1. MoBiO₄ (Pnc2): LDA magnetic moment per atom 0.13 μB/atom
2. Cu2Fe2Co2SnGe3 (Pmm2): r²SCAN magnetic moment per atom 0.41 μB/atom